First-principles data

We ran PBE on TaNbAsP [Cm] (+1.2% uniaxial strain along [010]) and found that its strain energy is 1.277 meV/atom and its uniaxial stress (+ tensile, − compressive) is 2.159 GPa. When TiPtS2Se2 [C2/m, #12] is calculated with PBE+D3(BJ) (remark: doubtful), the density of electronic states g(E) within roughly 0.2 eV on either side of the Fermi level is 0.179 states/eV per atom. We ran MACE-MPA-0 (machine-learned potential) on MnFeCo2Pt2Ni2 [P4/mmm, #123] and found that its mean atomic volume is 13 Å3/atom. When chalcopyrite InGaP2 ((001) in-plane biaxial strain of -1.5%) is calculated with GFN1-xTB (tight binding), the strain energy is 3.424 meV/atom and the average in-plane stress (tensile positive) is -1.549 GPa.